Computed values

r²SCAN+rVV10 run on partially F-substituted Si(100)-(2×1) with one OH and one H per dimer and all OH on the same side of the row, 1.7 OH nm⁻² exchanged for F, periodic surface cell, 1.18 nm² in area (remark: from a provisional projection) finished: ICOHP_avg,before of retained Si–Si back bonds for surface Si that ends up bonded to 1 added F = -5.38 eV, mean ICOHP per intact Si–Si back bond in the modified surface, surface Si carrying 1 added F = -5.49 eV
r²SCAN+rVV10 run on otherwise bare NiSi(010) slab (Pnma, with b the smallest lattice parameter) carrying 3.5 I adatoms per nm², periodic surface cell, 1.13 nm² in area (remark: a rebuilt layer, which a real surface needn't reach; from a provisional projection; the starting surface has a lower form) finished: ICOHP_avg,before of retained Ni–Si back bonds for surface Ni that ends up bonded to 1 added I = -2.15 eV, mean ICOHP of the intact Ni–Si back bonds after modification, for surface Ni bonded to 1 added I = -2.09 eV
r²SCAN+rVV10 run on rearranged configuration of a-SiO2 with free surface OH after HF adsorption at 5.5 molecules/nm², periodic surface cell, 1.45 nm² in area (remark: a rebuilt layer, which a real surface needn't reach; from a provisional projection; one patch of a glass that a learned potential made) finished: ICOHP_avg,before of retained O–Si back bonds for surface O that ends up bonded to 1 added H = -8.36 eV, mean ICOHP of the intact O–Si back bonds after modification, for surface O bonded to 1 added H = -9.25 eV
r²SCAN+rVV10 run on 4H-SiC(0001), with one H on each top Si atom, after adsorbing 8.1 H per nm², 0.98 nm² cell (remark: a rebuilt layer, which a real surface needn't reach; from a provisional projection; on the hexagonally stacked one of this polytype's two terraces) finished: ICOHP_avg,before of retained C–Si back bonds for surface C that ends up bonded to 1 added H = -7.08 eV, mean ICOHP of the intact C–Si back bonds after modification, for surface C bonded to 1 added H = -7.29 eV